DFT results

HSE06 on r²SCAN geometries predicts that an O atom (bonded to 2 Ga at 1.77 to 1.78 Å) in amorphous ternary oxide containing gallium and zinc in a mole ratio of 1 to 1 (non-defective cell, melt-quench realization 8) (remark: such values missed their lab check; a learned potential made the glass) has a ¹⁷O quadrupolar coupling constant C_Q of -6.56 MHz.
HSE06 hybrid DFT gives the Hf-La pair (Hf_Al–La_Al) in α-alumina (charge 0, spin 1/2, about C3 symmetry, nucleus: Al with 6 O at 1.82 to 1.99 Å, 2.89 Å from the atom with the most spin, mean of 3 alike) (remark: the isotropic part lacks core polarization) a ²⁷Al principal hyperfine constant Aii (smallest in magnitude) of 4.77 MHz, a ²⁷Al principal hyperfine constant Aii (middle in magnitude) of 4.94 MHz and a largest-magnitude principal value of the ²⁷Al hyperfine tensor of 6.17 MHz.
PBEsol ΔSCF on r²SCAN+rVV10 geometries gives a C atom (in CF; bonded to F, and to O and Zr of the surface) of reacted CF2 (split into CF (on O and Zr) and F (on Zr)) on bare monoclinic ZrO2(-111) (coverage 0.75 per nm²) (remark: its lab check passed, but had no case like this; other products may be lower; less sure, as electrons probably drifted into a level that the hole pulls down) a C 1s BE (vs. E_vac of the adsorbate-free surface, one-point calibration to experiment) of 293.31 eV.
r²SCAN-D4/SMD//B3LYP-D4 gives S(O)2(OH)(OOH) + SiH(SiH3)(OSiH3)2 → H2SO4 + SiH(OSiH3)3 (in water) (undissociated solutes at 1 mol L⁻¹ in pure water, no explicit solvent molecules) (remark: checked against only a few measurements) a ΔrG(25 °C) of -555.4 kJ/mol.
r²SCAN+rVV10 with HSE06 band edges predicts that Sb on Se's site in rhombohedral Bi2Se3 [R-3m] (on the 6c site with 3 Bi neighbours at a mean 2.85 Å, in the growth that favours it most, with chemical potentials relative to the elements of 0 eV for Sb and -0.71 eV for Se) (remark: not checked against measurements) has an E_form at the VBM (q = +4) of 0.08 eV, an E_form at the VBM (q = +3) of 0.34 eV, an E_form at the VBM (q = +2) of 0.48 eV, an E_form at the VBM (q = +1) of 0.67 eV, an E_form at the VBM (q = 0) of 0.97 eV and an E_form at the VBM (q = -1) of 1.06 eV.
rev-vdW-DF2 predicts that the band of the O-H stretch of OH bonded to Mo (one mode per cell) at the reacting site after the step O-MoCl3(OH)* + H2O → O-MoCl2(OH)2* + HCl (earlier: MoCl5 binds at O-H and loses Cl as HCl, then H2O replaces the grafted group's Cl with OH, releasing HCl) on α-cristobalite SiO2(101) with a single-silanol density of 4.9 nm⁻² (1.6 nm² supercell) (remark: the product may have lower forms) has an average length of the bonds undergoing the stretching vibration of 0.980 Å.
PBEsol on r²SCAN geometries predicts that the recoil ejection of F from the surface of initially bare Al(111), then modified (added F: 3.6 per nm²) (kick along the outward normal to the F atom, which has 1 F-Al bond to the surface and is outermost, 0.83 nm² cell at 0 K) (remark: the same calculation in r2SCAN missed its lab check on differences between elements' cohesive energies) has an unrelaxed binding energy of F (cost of removal as a neutral atom, all atoms fixed) of 6.73 eV.
r2SCAN meta-GGA predicts that ruthenium [P63/mmc] (pure shear stress on the (11-20) plane in the [0001] direction) has an elastic strain energy per atom at a shear strain of 1.4% of 1.6 meV/atom, an elastic strain energy per atom at a shear strain of 3.5% of 10.2 meV/atom, an elastic strain energy per atom at a shear strain of 7% of 39.8 meV/atom and an elastic strain energy per atom at a shear strain of 10.5% of 85.7 meV/atom.